DFT results

We ran GGA-PBEsol on anatase hafnium oxide (+0.5% (001) biaxial strain) and found that its strain normal to the (001) plane is -0.625 %.
When La3Ti2N3O4 [I-4m2] (-3% (001) biaxial strain) is calculated with GGA-PBEsol, the strain normal to the (001) plane is 3.073 %.
When ZrTiN2 [P4/mmm] (-1.2% (001) biaxial strain) is calculated with GGA-PBE, the strain normal to the (001) plane is 0.617 %.
We ran GGA-PBEsol on LaMnAu2 [P4/mmm] (+1% (001) biaxial strain) and found that its strain normal to the (001) plane is -1.014 %.
When Fe4RhCo3 [P4/mmm] (-3.6% biaxial strain in the (001) plane) is calculated with GGA-PBEsol, the strain normal to the (001) plane is 5.751 %.
When GeSiO4 [I-4] (+1.5% (001) biaxial strain) is calculated with GGA-PBE, the strain normal to the (001) plane is -1.002 %.
When BaFCl [P4/nmm] (+2.25% (001) biaxial strain) is calculated with GGA-PBEsol, the strain normal to the (001) plane is -2.532 %.
When NaTmO2 [I4_1/amd] (-3% (001) biaxial strain) is calculated with GGA-PBE, the strain normal to the (001) plane is 3.900 %.
When tetragonal SrHfO3 [I4/mcm] (+4.5% biaxial strain in the (001) plane) is calculated with GGA-PBE, the strain normal to the (001) plane is -1.912 %.
We ran GGA-PBE on TiNb3Co4 [P4/mmm] (+1% (001) biaxial strain) and found that its strain normal to the (001) plane is -1.155 %.
When HfZrGe2O8 [I-4] (-0.75% biaxial strain in the (001) plane) is calculated with GGA-PBEsol, the strain normal to the (001) plane is 0.639 %.
When ZrNbO4 [P-4m2] (+0.75% (001) biaxial strain) is calculated with r²SCAN, the strain normal to the (001) plane is -0.372 %.